First-principles data

RPA+ on r2SCAN's orbitals predicts that migration of the Cu interstitial in titanium dioxide (rutile, 2+ charge state, unpaired electrons: 1) (remark: this method missed its lab check) has a barrier height for migration in the [0 0 1] direction of 0.26 eV.